rhombohedral B₄C
functional: r²SCAN
elastic constant C11: 523 GPa
elastic constant C12: 113 GPa
elastic constant C13: 72.0 GPa
elastic constant C33: 547 GPa
elastic constant C44: 155 GPa
elastic constant C14: 17.3 GPa